## V2Ni6Pd [C2/m]
r2SCAN results
average QTAIM charge of V: 1.17 e
average QTAIM charge of Ni: -0.28 e
average QTAIM charge of Pd: -0.67 e

## Rb2InRhO4 [P-3m1]
r2SCAN results
average QTAIM charge of Rb: 0.82 e
average QTAIM charge of In: 1.88 e
average QTAIM charge of Rh: 1.24 e
average QTAIM charge of O: -1.19 e

## Au9InSn2 intermetallic [#2]
r2SCAN results
average QTAIM charge of Au: -0.26 e
average QTAIM charge of In: 0.91 e
average QTAIM charge of Sn: 0.71 e

## Ca4Pd2Zn3 intermetallic [#12]
r2SCAN results
average QTAIM charge of Ca: 1.26 e
average QTAIM charge of Pd: -1.47 e
average QTAIM charge of Zn: -0.70 e